{"formula": "orthorhombic LaPd₄Ga", "sg": "Cmmm, #65", "xc": "r2SCAN", "energy of formation [eV/atom]": -0.84}
{"formula": "SrPd2Sb", "sg": "Pnma", "case": "(100) surface, 3.9 Å film", "xc": "r2SCAN+SOC", "remark": "doubtful: it includes the strain energy of another functional's geometry", "surface energy [J/m2]": 0.91}
{"formula": "(100) tetragonal Ba₄SbTe₂Cl surface", "sg": "I4/mmm, #139", "case": "3.4 Å thick film", "xc": "PBEsol", "electron affinity [eV]": 2.17}
{"formula": "tetragonal Ru₄Ir₄Co", "sg": "I4/mmm, #139", "xc": "HSE06", "density of states within about 0.2 eV of the Fermi level [states/eV per atom]": 0.720}
{"formula": "(112̄0) rhombohedral V₂AlN surface", "sg": "R3̄m, #166", "case": "4.3 Å thick film", "xc": "PBEsol+DMFT", "largest lasting moment of a d shell in the paramagnet [μB]": 0.308, "largest instantaneous moment of a d shell [μB]": 1.840, "mass enhancement of the quasiparticles": 1.332}
{"formula": "Mg2CuAs2O8", "sg": "P-1", "case": "neutral F interstitial, 26-atom cell", "xc": "HSE06", "computed gap between filled and empty levels [eV]": 2.350, "net spin moment of the cell [μB]": 1, "largest spin moment on one atom [μB]": 0.773}
{"formula": "tetragonal Fe₁₃Co₂Ni", "sg": "P4/mmm, #123", "case": "Mn replacing Co (Mn_{Co}) (site 1 of 2), 1 of 4 replaced", "xc": "PBEsol", "substitution energy [eV]": 0.44}
{"formula": "orthorhombic ordered Mg₀.₇₅Hg₀.₂₅Se", "sg": "Pmn2₁, #31", "case": "Zn replacing Hg (Zn_{Hg}), 1 of 4 replaced", "xc": "r2SCAN", "substitution energy [eV]": -1.12}
{"formula": "(112̄0) rhombohedral MgPbSe₂ surface", "sg": "R3m, #160", "case": "10.0 Å thick film", "xc": "sX-LDA", "computed band gap [eV]": 1.98}
{"formula": "zircon scandium vanadate", "case": "Ta replacing vanadium (Ta_{V}), 1 of 6 replaced", "xc": "PET-MAD-S 1.6 (machine-learned potential)", "substitution energy [eV]": -0.70}
{"formula": "(100) tetragonal MoCoGa surface", "sg": "I4mm, #107", "case": "11.0 Å thick film", "xc": "r2SCAN+rVV10", "net moment [μB/atom]": 0.45}
{"formula": "tetragonal Cr₄Ga", "sg": "I4/m, #87", "xc": "PBEsol", "density of states within about 0.4 eV of the Fermi level [states/eV per atom]": 0.691}